Calculated properties

- Ti2Pd2Ni2InAl (#115), Pd-site Li, 1-in-8 replacement: PBEsol substitution energy 1.04 eV
- Y3MnAl3Si2 (#189), Y-site Sc, 1-in-9 replacement: HSE06 (remark: not the ground state; doubtful) substitution energy 0.30 eV
- Sc4Cu2GaAl (#166), Al-site Pb, 1-in-4 replacement: HSE06 substitution energy 0.03 eV
- Na2InBiI6 (#146), Bi-site Hf, 1-in-4 replacement: SCAN+rVV10 (remark: doubtful: it includes the strain energy of another functional's geometry) substitution energy -1.27 eV
- La3AlO6 (#36), O-site P (site 3 of 4), 1-in-24 replacement: PBEsol substitution energy 6.55 eV
- MgScNO (#123), Sc-site Cd, 1-in-8 replacement: r2SCAN substitution energy 6.69 eV
- NiB (Cmcm), Ga substituting for Ni, 1 in 12: PBEsol substitution energy 2.82 eV
- Al2GeSe (#122), Se-site S, 1-in-10 replacement: SCAN+rVV10 (remark: doubtful: it includes the strain energy of another functional's geometry) substitution energy -0.41 eV